DFT (PBEsol) gives N diffusion along the Σ7 (21-30)[0001] symmetric tilt grain boundary in hcp Ru (remark: the same calculation in r2SCAN missed its lab check) a ΔE for moving the solute from its most stable bulk Ru site to the segregation site (negative = downhill) of -1.75 eV.